With DFT-r2SCAN, we obtain for an O atom (bonded to 1 Ga and 2 Zn; 3.62 Å from the defect) at interstitial H (charge -1; as a hydroxyl; nearest metals In at 2.6 Å, Zn at 2.6 Å, Ga at 2.7 Å, Ga at 2.8 Å and In at 3.0 Å) in InGaZnO4 (amorphous) (remark: such values missed their lab check; a learned potential made the glass; metals trap two of the electrons, and in HSE06 such forms are almost never as stable as charge +1; includes a lasting rearrangement of the glass; the sign means little, as η is near 1) a C_Q(¹⁷O) of -3.34 MHz and an asymmetry ηQ of the quadrupole coupling tensor of 0.93.